Relaxed structures from a DFT study of a free-standing 1.52 nm diameter [100] nanowire of ScAl (Pm-3m); 32 atoms per repeat

They can include metastable forms, forms that only their symmetry keeps from distorting, and reference structures, such as a clean host or a free molecule. Many lattices were held, and may come from another functional.

A wire (16 Al and 16 Sc atoms), relaxed in PBEsol:
32
Lattice="3.3735 0 0 0 24.9 0 0 -12.45 21.564" pbc="T F F"
Sc 1.687 4.544 4.213
Sc 1.687 7.906 4.213
Al 0 2.974 5.845
Al 0 6.225 5.767
Al 0 9.476 5.845
Sc 1.687 1.129 7.336
Sc 1.687 11.321 7.336
Sc 1.687 4.646 7.541
Sc 1.687 7.804 7.542
Al 0 2.816 8.986
Al 0 9.634 8.986
Al 0 -0.247 9.178
Al 0 12.697 9.178
Al 0 6.225 9.269
Sc 1.687 1.341 10.782
Sc 1.687 4.46 10.782
Sc 1.687 7.99 10.782
Sc 1.687 11.109 10.782
Al 0 6.225 12.295
Al 0 -0.247 12.386
Al 0 12.697 12.386
Al 0 2.817 12.578
Al 0 9.634 12.578
Sc 1.687 4.646 14.023
Sc 1.687 7.805 14.023
Sc 1.687 1.129 14.228
Sc 1.687 11.321 14.228
Al 0 2.974 15.719
Al 0 9.476 15.718
Al 0 6.225 15.798
Sc 1.687 4.544 17.351
Sc 1.687 7.906 17.351

A wire (16 Al and 16 Sc atoms), relaxed in r2SCAN:
32
Lattice="3.3735 0 0 0 24.9 0 0 -12.45 21.564" pbc="T F F"
Sc 1.687 4.529 4.179
Sc 1.687 7.921 4.179
Al 0 2.987 5.85
Al 0 6.225 5.763
Al 0 9.463 5.85
Sc 1.687 0.998 7.185
Sc 1.687 11.452 7.185
Sc 1.687 4.635 7.575
Sc 1.687 7.815 7.575
Al 0 2.663 8.914
Al 0 9.787 8.914
Al 0 -0.301 9.039
Al 0 12.751 9.039
Al 0 6.225 9.358
Sc 1.687 1.205 10.782
Sc 1.687 4.342 10.782
Sc 1.687 8.108 10.782
Sc 1.687 11.244 10.782
Al 0 6.225 12.205
Al 0 -0.302 12.525
Al 0 12.752 12.525
Al 0 2.663 12.65
Al 0 9.787 12.65
Sc 1.687 4.635 13.989
Sc 1.687 7.815 13.989
Sc 1.687 0.998 14.379
Sc 1.687 11.452 14.379
Al 0 2.987 15.714
Al 0 9.463 15.714
Al 0 6.225 15.801
Sc 1.687 4.529 17.386
Sc 1.687 7.921 17.385

A wire (16 Al and 16 Sc atoms, net moment 2.3 μB), relaxed in r2SCAN:
32
Lattice="3.3735 0 0 0 24.9 0 0 -12.45 21.564" pbc="T F F"
Sc 1.687 4.55 4.202
Sc 1.687 7.9 4.202
Al 0 6.225 5.8
Al 0 2.985 5.888
Al 0 9.464 5.888
Sc 1.687 0.958 7.155
Sc 1.687 11.492 7.155
Sc 1.687 4.633 7.606
Sc 1.687 7.817 7.606
Al 0 2.62 8.898
Al 0 9.83 8.899
Al 0 -0.32 9.017
Al 0 12.77 9.017
Al 0 6.225 9.388
Sc 1.687 1.168 10.782
Sc 1.687 4.311 10.782
Sc 1.687 8.139 10.782
Sc 1.687 11.282 10.782
Al 0 6.225 12.176
Al 0 -0.319 12.547
Al 0 12.77 12.547
Al 0 2.62 12.665
Al 0 9.83 12.666
Sc 1.687 4.633 13.958
Sc 1.687 7.817 13.958
Sc 1.687 0.958 14.409
Sc 1.687 11.493 14.409
Al 0 2.986 15.676
Al 0 9.465 15.676
Al 0 6.225 15.763
Sc 1.687 4.55 17.362
Sc 1.687 7.9 17.362
